Simulation summary

* WTaGe$_{4}$ (1 0 0) [#65], 4.7 Å slab: DFT-PBEsol electronic density of states near the Fermi level (within about 0.2 eV) 0.774 states/eV per atom